Computed values

CdP2 [Pna21] by DD-RSH-CAM with spin-orbit coupling => computed bandgap 2.15 eV [experimental value: CdP2 (phase not stated): band gap 2.02 eV]
HoAgSe2 [R-3m] by DFT-HSE06 (remark: 4f levels left out) => computed bandgap 2.44 eV
Y2O3 [Pbcn] by DFT-HSE06 => computed bandgap 5.96 eV [experimental value: Y2O3 (Ia-3): band gap 5.6 eV (approximate)]
LiWN2 [R3m] by DFT-r2SCAN => computed bandgap 0.00 eV
RbKAu2Te2 [Amm2] by HSE06 with spin-orbit coupling => computed bandgap 2.40 eV
mercury monoxide [R-3c] by DFT-HSE06 => computed bandgap 2.10 eV [experimental value: HgO (Pnma): band gap 2.15 eV (300 K)]
Ra3Dy4O9 [R32] by DFT-HSE06 (remark: 4f levels left out) => computed bandgap 4.33 eV
potassium iodide [P63/mmc] by DFT-PBE => computed bandgap 3.75 eV [experimental value: KI (rocksalt, Fm-3m): band gap 6.0 eV]
NaNiF2 [P4/mmm] by DFT-HSE06 => computed bandgap 2.00 eV
Li2CaGe [Pmmn] by DFT-HSE06 => computed bandgap 0.00 eV
lithium chromite [I41/amd] by DFT-r2SCAN => computed bandgap 2.12 eV
rubidium indium selenide [I4/mcm] by DFT-HSE06 => computed bandgap 2.72 eV
LaNiAs [P-6m2] by DFT-HSE06 => computed bandgap 0.00 eV
RbAuI4 [P21/c] by DFT-HSE06 => computed bandgap 1.82 eV
Zr5GaAl3 [P63/mcm] by DFT-r2SCAN => computed bandgap 0.00 eV
SrCa2AsN [Pnma], start: r²SCAN by GW (G₀W₀@r2SCAN) => computed bandgap 1.72 eV
BaZn(O2)2 [I-42d] by DFT-r2SCAN => computed bandgap 3.47 eV
ordered InBr0.5Cl0.5 [Amm2] by DFT-HSE06 => computed bandgap 1.29 eV
Fr2NaSbCl6 [R-3m] by HSEsol => computed bandgap 3.97 eV
Sc2WOs3 [P63/mmc] by DFT-r2SCAN => computed bandgap 0.00 eV
Sr2TmNbO6 [Imm2] by DFT-r2SCAN (remark: 4f levels left out) => computed bandgap 3.55 eV
Cs2RbCl3 [P-3m1] by an optimally tuned hybrid with spin-orbit coupling => computed bandgap 8.61 eV
L12 yttrium trialuminide by DFT-r2SCAN => computed bandgap 0.00 eV
Rb2SnI6 [P21/c] by DFT-HSE06 => computed bandgap 1.37 eV
Cs3(OH)3·2H2O [Amm2] by DFT-HSE06 => computed bandgap 5.83 eV
Cs2Ag2BrCl5 [I4mm], spin-unpolarized by HSEsol => computed bandgap 0.00 eV
SbPO4 [Fddd] by DFT-r2SCAN => computed bandgap 4.51 eV
PdTe6Cl2 [P21/c] by r2SCAN+rVV10 => computed bandgap 0.88 eV
AlSbTe [Pmc21] by r2SCANh => computed bandgap 2.12 eV
ordered AgBr0.5Cl0.5 [P3m1] by DFT-HSE06 => computed bandgap 2.56 eV
TlV2O5 [Pmmn] by DFT-HSE06 => computed bandgap 1.60 eV
FeThS3 [Cmcm] by DFT-r2SCAN => computed bandgap 0.94 eV